First-principles data

## NbMoCN in P3m1
PBE results
elastic constant C13: 173.7 GPa
elastic constant C33: 743.3 GPa
elastic constant C44: 248.0 GPa
Poisson's ratio (Hill average): 0.241
longitudinal speed of sound in a polycrystal: 8.350 km/s
transverse speed of sound in a polycrystal: 4.876 km/s

## CdHgI4 in P-4m2
PBE+D3(BJ) results
elastic constant C13: 10.94 GPa
elastic constant C33: 16.01 GPa
elastic constant C44: 6.98 GPa

## TaNbSi in P3m1
PBE results
elastic constant C13: 143.7 GPa
elastic constant C33: 259.3 GPa
elastic constant C44: 77.46 GPa
Poisson's ratio (Hill average): 0.392
longitudinal speed of sound in a polycrystal: 4.731 km/s
transverse speed of sound in a polycrystal: 1.997 km/s

## Zr2SnSiO8 in I-4m2, #119
PBE results
elastic constant C13: 131.5 GPa
elastic constant C33: 389.5 GPa
elastic constant C44: 49.70 GPa
Poisson's ratio (Hill average): 0.347
longitudinal speed of sound in a polycrystal: 7.283 km/s
transverse speed of sound in a polycrystal: 3.525 km/s

## ordered In0.5Ga0.5Se in R3m, #160
PBE+D3(BJ) results
elastic constant C13: 12.20 GPa
elastic constant C33: 36.62 GPa
elastic constant C44: 11.28 GPa

## magnesium zinc oxide (MgZn5O6) in P31m, #157
PBE results
elastic constant C13: 91.64 GPa
elastic constant C33: 190.8 GPa
elastic constant C44: 38.17 GPa
Poisson's ratio (Hill average): 0.352
longitudinal speed of sound in a polycrystal: 6.039 km/s
transverse speed of sound in a polycrystal: 2.888 km/s

## cadmium manganese telluride (CdMn3Te4) in P-3m1, #164
PBE results
remark: not the ground state
elastic constant C13: 39.15 GPa
elastic constant C33: 61.48 GPa
elastic constant C44: 12.17 GPa
largest spin moment on one atom: 4.062 μB

## anti-K2NiF4-type Sr4Sb2O
PBEsol results
elastic constant C13: 23.93 GPa
elastic constant C33: 79.86 GPa
elastic constant C44: 25.55 GPa
Poisson's ratio (Hill average): 0.227
longitudinal speed of sound in a polycrystal: 4.181 km/s
transverse speed of sound in a polycrystal: 2.485 km/s